{"formula": "tin mercury selenide SnHgSe2", "sg": "No. 160", "xc": "SevenNet-l3i5+D3(BJ) (machine-learned potential)", "elastic stiffness coefficient c44 [GPa]": 2.27, "νH": 0.412}
{"formula": "CaMgTe2Mo2O12", "sg": "No. 81", "xc": "DD-r²SCANH", "threshold energy for strong absorption (10 per micrometer) [eV]": 5.013, "reflectance at 589 nm [%]": 12.27, "n at 589 nm": 2.078, "k (589 nm)": 0.000, "n at 193 nm": 2.452, "k (193 nm)": 0.713}
{"formula": "ZrNbAlC", "sg": "P63mc", "case": "In substituting for Al, 1 in 8", "xc": "HSE", "remark": "doubtful: it includes the strain energy of another functional's geometry", "ΔE_sub [eV]": 0.2}
{"formula": "CaPd3Au2 intermetallic", "sg": "No. 191", "xc": "PET-OMat-S (machine-learned potential)", "shear modulus (VRH average) [GPa]": 42.05, "polycrystalline Young's modulus (Hill) [GPa]": 111.4, "elastic stiffness coefficient c11 [GPa]": 150.1, "elastic stiffness coefficient c12 [GPa]": 72.25, "elastic stiffness coefficient c13 [GPa]": 77.26, "elastic stiffness coefficient c33 [GPa]": 216.3}
{"formula": "Ge2Si7C", "sg": "No. 160", "xc": "GGA-PBEsol", "D(E) averaged from about 0.2 eV below to about 0.2 eV above EF [states/eV per atom]": 0.096}
{"formula": "Pd8SbTe2(100)", "sg": "No. 12", "case": "film thickness 7.1 Å", "xc": "r²SCAN", "surface formation energy [J/m²]": 0.5}
{"formula": "Ru2Co2CuAl5 intermetallic", "sg": "No. 123", "xc": "r²SCAN", "mean atomic volume [Å^3/atom]": 12}
{"formula": "Ag2In3", "sg": "C2/m", "xc": "optB88-vdW", "remark": "doubtful: it relaxed to a cell whose proportions differ from the given one's by over 8%", "mean atomic volume [Å^3/atom]": 23}